According to r²SCAN, HfMo₂O₆ (P2₁, no. 4) has an E_form of -2.59 eV/atom.

At the r²SCAN+rVV10 level, CuSnOF₇ (P1, no. 1) shows an E_form of -2.00 eV/atom.

According to r²SCAN+rVV10, Ge₃Sb₄ (Pm, no. 6) has an E_form of 0.04 eV/atom.

According to r²SCAN+rVV10, NiGaTe (R3̄m, no. 166) has an E_form of -0.33 eV/atom.